Relaxed structures from a DFT study of Be on Ga's site at the Ga core of the Lomer edge dislocation in GaAs (F-43m)

They can include metastable forms and reference structures, such as a clean host or a free molecule. Learned potentials proposed many of the starting structures, and made any amorphous part.

The defect in the dipole's cell (As280BeGa279, net moment 1 μB), relaxed in r2SCAN:
560
Lattice="19.9079 -20.1493 -2.0116 19.9108 20.1493 1.9971 0 0 16.0337" pbc="T T T"
Ga 19.95 -18 -0.008
As 22.045 -16.562 -0.01
As 18.081 -16.5 -0.007
Ga 24.436 -12.282 -0.01
Ga 20.447 -12.242 -0.008
Ga 16.55 -12.144 -0.006
Ga 12.633 -11.983 -0.005
As 26.512 -10.886 -0.011
As 18.534 -10.752 -0.008
As 22.459 -10.808 -0.009
As 10.616 -10.677 -0.003
As 14.64 -10.682 -0.004
Ga 8.646 -6.671 -0.01
Ga 12.604 -6.679 -0.004
Ga 16.502 -6.56 -0.011
Ga 20.377 -6.476 -0.009
Ga 24.388 -6.466 -0.01
Ga 28.479 -6.384 -0.011
Ga 32.572 -6.386 -0.012
As 10.628 -5.348 -0.015
As 6.722 -5.239 0.013
As 14.502 -5.221 -0.006
As 18.361 -5.038 -0.007
As 22.324 -5.026 -0.009
As 26.365 -4.976 -0.009
As 34.686 -4.977 -0.014
As 30.525 -4.866 -0.012
Ga 9.432 -1.182 0.042
Ga 11.865 -1.236 -0.027
Ga 5.544 -0.818 0.007
Ga 15.697 -0.827 -0.005
Ga 1.534 -0.74 0.001
Ga 19.699 -0.741 -0.008
Ga 23.735 -0.698 -0.008
Ga 37.318 -0.697 -0.015
Ga 27.808 -0.624 -0.011
Ga 33.244 -0.624 -0.012
As 19.553 -19.401 1.995
Ga 18.3 -15.088 1.997
Ga 22.259 -15.138 1.995
As 20.334 -13.664 1.997
As 24.347 -13.736 1.994
As 16.478 -13.518 1.998
Ga 18.533 -9.357 1.995
Ga 22.463 -9.363 1.995
Ga 26.504 -9.395 1.993
Ga 10.617 -9.335 2
Ga 14.63 -9.333 1.997
As 8.613 -8.01 1.998
As 12.625 -8.017 2
As 16.578 -7.928 1.995
As 20.475 -7.9 1.996
As 24.47 -7.927 1.994
As 28.51 -7.882 1.993
Ga 10.625 -4.026 2
Ga 6.843 -3.855 2.004
Ga 14.395 -3.862 2
Ga 18.172 -3.627 1.998
Ga 22.139 -3.595 1.995
Ga 26.231 -3.518 1.995
Ga 34.82 -3.519 1.99
Ga 30.526 -3.367 1.993
As 8.798 -2.511 2.001
As 12.447 -2.51 1.99
As 5.117 -2.213 2.006
As 16.12 -2.217 2
As 20.055 -2.146 1.996
As 24.064 -2.118 1.996
As 36.988 -2.117 1.989
As 28.224 -2.018 1.993
As 32.828 -2.018 1.992
Ga 8.192 1.926 2.012
Ga 13.052 1.913 2.003
Ga 4.056 2.106 2.006
Ga 17.182 2.099 1.997
Ga 21.195 2.147 1.997
Ga 25.119 2.209 1.995
Ga 35.936 2.211 1.991
Ga 28.793 2.675 1.995
Ga 32.261 2.675 1.991
As 10.618 3.11 2.001
As 6.244 3.472 2.002
As 14.992 3.467 1.998
As 19.098 3.584 1.998
As 23.063 3.647 1.996
As 26.77 3.93 1.995
As 34.284 3.931 1.991
As 30.527 4.274 1.993
Ga 8.602 7.724 2.002
Ga 12.632 7.72 2
Ga 16.705 7.858 1.997
Ga 20.694 7.902 1.996
Ga 24.594 8.004 1.997
Ga 28.512 8.165 1.994
As 10.618 9.242 2
As 14.63 9.259 2
As 18.681 9.335 1.997
As 22.607 9.394 1.997
As 26.503 9.466 1.998
Ga 24.631 13.575 1.998
Ga 16.752 13.68 1.998
Ga 20.762 13.669 1.998
As 18.817 15.121 1.998
As 22.78 15.107 1.999
Ga 19.95 -18 3.999
As 22.045 -16.562 3.999
As 18.081 -16.501 4.001
Ga 24.435 -12.282 3.998
Ga 20.446 -12.241 4
Ga 16.548 -12.141 4.001
Ga 12.633 -11.981 4.003
As 26.511 -10.886 3.997
As 22.459 -10.808 4
As 10.616 -10.675 4.004
As 14.639 -10.677 4.003
As 18.532 -10.749 4.001
Ga 8.637 -6.673 4.005
Ga 12.604 -6.675 4.003
Ga 16.504 -6.562 4.002
Ga 20.378 -6.476 4
Ga 24.389 -6.466 3.998
Ga 28.479 -6.384 3.997
Ga 32.573 -6.385 3.996
As 10.621 -5.36 4.004
As 6.732 -5.221 4.005
As 14.507 -5.223 4.003
As 18.362 -5.039 4.001
As 22.325 -5.027 3.999
As 26.365 -4.976 3.999
As 34.687 -4.977 3.994
As 30.526 -4.866 3.997
Ga 9.407 -1.231 4.004
Ga 11.842 -1.234 4.004
Ga 5.552 -0.813 4.006
Ga 15.689 -0.823 4.002
Ga 1.536 -0.739 4.007
Ga 19.699 -0.742 4.001
Ga 23.735 -0.698 4
Ga 37.318 -0.697 3.993
Ga 27.809 -0.625 3.997
Ga 33.245 -0.624 3.996
As 7.754 0.531 4.005
As 13.489 0.529 4.003
As 3.677 0.7 4.007
As 17.559 0.697 4.001
As 21.59 0.746 4.001
As 25.619 0.828 3.999
As 35.437 0.83 3.995
As 29.283 1.338 3.999
As 31.771 1.338 3.995
Ga 10.617 4.641 4.004
Ga 6.406 4.918 4.005
Ga 14.829 4.911 4.003
Ga 18.884 5.006 4.002
Ga 22.844 5.059 4.001
Ga 26.68 5.301 3.999
Ga 34.375 5.302 3.995
Ga 30.528 5.572 3.997
As 8.584 6.216 4.005
As 12.651 6.213 4.004
As 16.794 6.407 4.003
As 20.808 6.481 4.001
As 24.665 6.63 4.002
As 28.517 6.833 3.998
As 32.537 6.835 3.997
Ga 10.618 10.749 4.004
Ga 14.638 10.749 4.004
Ga 18.677 10.78 4.002
Ga 22.606 10.786 4.002
Ga 26.52 10.819 3.997
As 16.672 12.219 4.003
As 20.666 12.246 4.002
As 24.563 12.213 4.004
As 12.633 12.266 4.004
Ga 22.973 16.524 4.001
Ga 19.004 16.553 4.002
As 21.09 18.003 4.001
As 19.553 -19.401 6.003
Ga 18.3 -15.088 6.004
Ga 22.259 -15.137 6.002
As 20.334 -13.663 6.004
As 24.348 -13.737 6.002
As 16.478 -13.518 6.005
Ga 18.533 -9.357 6.007
Ga 22.463 -9.363 6.004
Ga 26.504 -9.396 6.001
Ga 30.525 -9.401 6
Ga 10.618 -9.335 6.008
Ga 14.631 -9.333 6.007
As 8.613 -8.011 6.012
As 12.625 -8.017 6.007
As 16.578 -7.928 6.009
As 20.475 -7.9 6.005
As 24.47 -7.927 6.003
As 28.51 -7.882 6.001
Ga 10.625 -4.026 6.008
Ga 6.843 -3.855 6.006
Ga 14.395 -3.862 6.006
Ga 18.172 -3.627 6.004
Ga 22.139 -3.595 6.003
Ga 26.231 -3.518 6.003
Ga 34.82 -3.519 5.999
Ga 30.526 -3.367 6.001
As 8.798 -2.511 6.007
As 12.447 -2.51 6.018
As 5.117 -2.213 6.006
As 16.12 -2.217 6.005
As 20.055 -2.146 6.005
As 24.064 -2.117 6.005
As 36.988 -2.117 5.997
As 28.224 -2.018 6.002
As 32.828 -2.018 6
Ga 8.192 1.926 5.999
Ga 13.052 1.913 6.002
Ga 4.056 2.106 6.009
Ga 17.181 2.099 6.005
Ga 21.194 2.146 6.005
Ga 25.12 2.209 6.003
Ga 35.936 2.211 5.999
Ga 28.793 2.675 6.003
Ga 32.261 2.675 5.999
As 10.618 3.11 6.007
As 6.244 3.473 6.009
As 14.992 3.467 6.007
As 19.098 3.584 6.006
As 23.062 3.646 6.004
As 26.77 3.93 6.003
As 34.284 3.93 5.999
As 30.527 4.273 6.001
Ga 8.602 7.724 6.007
Ga 12.632 7.72 6.007
Ga 16.705 7.858 6.009
Ga 20.695 7.901 6.005
Ga 24.599 8.01 6.004
Ga 28.512 8.167 6.002
As 10.618 9.242 6.008
As 14.631 9.259 6.008
As 18.682 9.335 6.006
As 22.608 9.393 6.004
As 26.508 9.475 6.003
Ga 24.643 13.589 6.003
Ga 16.754 13.681 6.007
Ga 20.765 13.671 6.005
As 18.818 15.121 6.006
As 22.783 15.11 6.004
Ga 19.95 -18 8.007
As 22.048 -16.562 8.006
As 18.082 -16.5 8.009
Ga 24.436 -12.283 8.006
Ga 20.448 -12.243 8.009
Ga 16.55 -12.144 8.009
Ga 12.633 -11.983 8.011
As 26.512 -10.886 8.005
As 18.534 -10.752 8.01
As 22.46 -10.809 8.008
As 10.616 -10.677 8.011
As 14.641 -10.682 8.009
Ga 8.646 -6.671 8.019
Ga 12.604 -6.679 8.011
Ga 16.503 -6.56 8.015
Ga 20.377 -6.476 8.009
Ga 24.388 -6.466 8.007
Ga 28.479 -6.384 8.006
Ga 32.572 -6.386 8.004
As 10.628 -5.348 8.023
As 6.723 -5.239 7.998
As 14.502 -5.221 8.012
As 18.361 -5.038 8.009
As 22.324 -5.027 8.008
As 26.365 -4.976 8.008
As 34.686 -4.977 8.003
As 30.525 -4.866 8.005
Ga 9.432 -1.182 7.966
Ga 11.865 -1.236 8.035
Ga 5.544 -0.818 8.005
Ga 15.697 -0.827 8.009
Ga 1.534 -0.74 8.014
Ga 19.699 -0.741 8.009
Ga 23.735 -0.698 8.009
Ga 37.318 -0.697 8.001
Ga 27.808 -0.625 8.006
Ga 33.244 -0.624 8.005
As 7.746 0.537 8.003
As 13.5 0.53 8.004
As 3.676 0.7 8.014
As 17.56 0.698 8.009
As 21.59 0.746 8.01
As 25.618 0.828 8.008
As 35.437 0.83 8.003
As 29.283 1.338 8.007
As 31.771 1.338 8.004
Ga 10.617 4.646 8.005
Ga 6.408 4.92 8.011
Ga 14.824 4.903 8.015
Ga 18.882 5.005 8.011
Ga 22.843 5.059 8.007
Ga 26.679 5.301 8.007
Ga 34.375 5.302 8.003
Ga 30.528 5.572 8.005
As 8.584 6.219 8.011
As 12.651 6.213 8.011
As 16.79 6.403 8.014
As 20.807 6.481 8.009
As 24.665 6.63 8.006
As 28.517 6.833 8.006
As 32.537 6.835 8.004
Ga 14.637 10.749 8.012
Ga 18.678 10.781 8.01
Ga 22.607 10.787 8.007
Ga 26.52 10.819 8.009
As 16.672 12.219 8.011
As 20.666 12.247 8.008
As 24.563 12.213 8.003
As 12.633 12.266 8.012
Ga 22.973 16.524 8.007
Ga 19.004 16.553 8.01
As 21.09 18.003 8.008
As 8.804 -2.577 9.922
As 19.549 -19.399 10.012
Ga 18.301 -15.088 10.014
Ga 22.261 -15.138 10.011
As 20.336 -13.665 10.013
As 24.35 -13.739 10.01
As 16.479 -13.519 10.014
Ga 18.535 -9.358 10.014
Ga 22.463 -9.363 10.012
Ga 26.505 -9.396 10.01
Ga 30.525 -9.401 10.009
Ga 10.619 -9.34 10.017
Ga 14.635 -9.339 10.013
As 8.604 -8.028 10.011
As 12.629 -8.025 10.012
As 16.58 -7.931 10.016
As 20.476 -7.899 10.013
As 24.47 -7.927 10.011
As 28.51 -7.882 10.01
Ga 6.802 -3.898 10.005
Ga 14.374 -3.854 10.008
Ga 18.165 -3.627 10.013
Ga 22.136 -3.595 10.012
Ga 26.229 -3.518 10.012
Ga 34.819 -3.519 10.007
Ga 30.525 -3.367 10.009
As 5.111 -2.219 10.008
As 16.111 -2.217 10.016
As 20.049 -2.147 10.013
As 24.062 -2.118 10.013
As 36.987 -2.117 10.005
As 28.222 -2.018 10.01
As 32.827 -2.017 10.009
Ga 8.22 1.946 9.97
Ga 13.057 1.88 10.018
Ga 4.062 2.108 10.011
Ga 17.176 2.098 10.013
Ga 21.192 2.146 10.013
Ga 25.118 2.209 10.012
Ga 35.936 2.211 10.007
Ga 28.792 2.675 10.011
Ga 32.261 2.675 10.008
As 10.625 3.118 10.011
As 6.253 3.473 10.017
As 14.981 3.457 10.022
As 19.095 3.582 10.015
As 23.061 3.647 10.012
As 26.769 3.93 10.011
As 34.284 3.93 10.007
As 30.527 4.273 10.009
Ga 8.603 7.725 10.015
Ga 12.631 7.719 10.016
Ga 16.705 7.86 10.016
Ga 20.694 7.902 10.013
Ga 24.593 8.004 10.01
Ga 28.512 8.165 10.01
As 10.618 9.243 10.016
As 14.63 9.258 10.016
As 18.681 9.336 10.014
As 22.607 9.394 10.011
As 26.503 9.466 10.007
Ga 24.631 13.575 10.008
Ga 16.752 13.68 10.015
Ga 20.762 13.669 10.013
As 18.817 15.121 10.013
As 22.78 15.107 10.009
Ga 10.664 -4.06 10.062
As 12.422 -2.473 10.09
Ga 19.951 -18 12.018
As 22.048 -16.562 12.016
As 18.082 -16.5 12.018
Ga 24.436 -12.283 12.015
Ga 20.448 -12.243 12.017
Ga 16.549 -12.143 12.018
Ga 12.634 -11.984 12.02
As 26.512 -10.886 12.014
As 18.534 -10.753 12.018
As 22.46 -10.809 12.016
As 10.616 -10.679 12.021
As 14.64 -10.681 12.019
Ga 8.614 -6.708 12.022
Ga 12.627 -6.695 12.02
Ga 16.501 -6.56 12.019
Ga 20.376 -6.475 12.017
Ga 24.388 -6.466 12.015
Ga 28.478 -6.384 12.014
Ga 32.571 -6.386 12.013
As 10.613 -5.419 12.021
As 6.721 -5.237 12.022
As 14.505 -5.213 12.019
As 18.36 -5.038 12.018
As 22.323 -5.026 12.016
As 26.364 -4.976 12.016
As 34.685 -4.977 12.011
As 30.525 -4.866 12.014
Ga 8.776 -1.489 12.021
Be 12.515 -1.479 12.021
Ga 5.482 -0.836 12.023
Ga 15.684 -0.817 12.019
Ga 1.523 -0.746 12.024
Ga 19.696 -0.743 12.017
Ga 23.733 -0.698 12.017
Ga 37.315 -0.698 12.01
Ga 27.807 -0.624 12.014
Ga 33.244 -0.624 12.013
As 13.412 0.475 12.019
As 7.72 0.615 12.022
As 3.657 0.715 12.024
As 17.555 0.697 12.018
As 21.586 0.746 12.018
As 25.616 0.828 12.016
As 35.435 0.83 12.011
As 29.282 1.338 12.015
As 31.77 1.338 12.012
Ga 10.612 4.644 12.021
Ga 6.412 4.92 12.022
Ga 14.825 4.908 12.019
Ga 18.882 5.006 12.019
Ga 22.843 5.058 12.016
Ga 26.679 5.301 12.015
Ga 34.375 5.302 12.012
Ga 30.527 5.572 12.014
As 8.584 6.22 12.021
As 12.649 6.212 12.02
As 16.791 6.406 12.02
As 20.806 6.481 12.017
As 24.664 6.63 12.016
As 28.517 6.833 12.014
As 32.537 6.834 12.012
Ga 14.636 10.749 12.021
Ga 18.676 10.781 12.018
Ga 22.603 10.784 12.016
Ga 26.509 10.806 12.012
As 16.67 12.219 12.019
As 20.664 12.246 12.017
As 24.56 12.211 12.014
As 12.632 12.266 12.021
Ga 22.963 16.514 12.014
Ga 19.001 16.551 12.018
As 21.087 18.002 12.015
As 19.553 -19.401 14.021
Ga 18.301 -15.088 14.022
Ga 22.26 -15.138 14.021
As 20.335 -13.664 14.021
As 24.348 -13.737 14.019
As 16.478 -13.519 14.023
Ga 18.535 -9.358 14.021
Ga 22.463 -9.363 14.02
Ga 26.504 -9.396 14.018
Ga 30.525 -9.401 14.018
Ga 10.619 -9.34 14.024
Ga 14.635 -9.339 14.026
As 8.604 -8.028 14.032
As 12.629 -8.025 14.028
As 16.58 -7.931 14.021
As 20.476 -7.9 14.021
As 24.47 -7.927 14.02
As 28.51 -7.882 14.018
Ga 10.664 -4.06 13.98
Ga 6.801 -3.899 14.039
Ga 14.373 -3.853 14.031
Ga 18.165 -3.627 14.023
Ga 22.136 -3.595 14.02
Ga 26.229 -3.518 14.02
Ga 34.819 -3.519 14.016
Ga 30.525 -3.367 14.018
As 12.421 -2.473 13.951
As 5.11 -2.219 14.037
As 16.11 -2.217 14.022
As 20.049 -2.147 14.022
As 24.061 -2.118 14.021
As 36.987 -2.117 14.014
As 28.222 -2.018 14.019
As 32.827 -2.017 14.017
Ga 13.058 1.88 14.02
Ga 4.062 2.108 14.037
Ga 17.176 2.098 14.022
Ga 21.192 2.146 14.022
Ga 25.118 2.209 14.02
Ga 35.936 2.211 14.016
Ga 28.792 2.675 14.02
Ga 32.261 2.675 14.016
As 10.625 3.117 14.031
As 6.254 3.473 14.028
As 14.981 3.458 14.017
As 19.095 3.582 14.023
As 23.061 3.647 14.021
As 26.769 3.93 14.02
As 34.284 3.93 14.016
As 30.527 4.273 14.018
Ga 8.602 7.725 14.027
Ga 12.63 7.719 14.025
Ga 16.705 7.859 14.023
Ga 20.694 7.901 14.021
Ga 24.594 8.004 14.02
Ga 28.51 8.164 14.019
As 10.617 9.243 14.025
As 14.629 9.258 14.025
As 18.681 9.336 14.022
As 22.607 9.393 14.021
As 26.503 9.468 14.02
Ga 24.627 13.574 14.02
Ga 16.751 13.679 14.023
Ga 20.759 13.667 14.022
As 18.815 15.12 14.023
As 22.777 15.106 14.021
As 8.803 -2.577 14.121
Ga 8.221 1.947 14.074
As 7.746 0.537 16.041
As 13.5 0.53 16.035
As 3.676 0.7 16.034
As 17.561 0.698 16.026
As 21.59 0.747 16.026
As 25.618 0.828 16.024
As 35.437 0.83 16.02
As 29.283 1.338 16.024
As 31.771 1.339 16.02
Ga 10.617 4.645 16.037
Ga 6.408 4.92 16.034
Ga 14.824 4.904 16.024
Ga 18.882 5.005 16.027
Ga 22.843 5.058 16.025
Ga 26.679 5.301 16.024
Ga 34.375 5.302 16.02
Ga 30.527 5.572 16.022
As 8.584 6.218 16.032
As 12.651 6.213 16.029
As 16.79 6.403 16.026
As 20.807 6.481 16.026
As 24.664 6.63 16.025
As 28.517 6.833 16.023
As 32.537 6.834 16.022
Ga 14.636 10.749 16.029
Ga 18.676 10.78 16.027
Ga 22.603 10.784 16.025
Ga 26.509 10.806 16.028
As 16.671 12.219 16.028
As 20.664 12.246 16.027
As 24.56 12.211 16.026
As 12.633 12.266 16.029
Ga 22.963 16.514 16.028
Ga 19.001 16.551 16.027
As 21.087 18.002 16.028
